First-principles data

| formula | space group | system | method | remark | result | experiment |
|---|---|---|---|---|---|---|
| ThCr2Si2-type BaRu2As2 | I4/mmm | P substituting for As, 1 in 10 | r2SCAN | doubtful: it includes the strain energy of another functional's geometry | substitution energy -0.64 eV | - |
| zinc-blende gallium phosphide | - | (110) face, d$_{slab}$ = 3.8 Å | HSE06@PBE | - | calculated E$_{g}$ 2.56 eV | bulk GaP (sphalerite, F-43m): band gap = 2.35 eV (298 K) |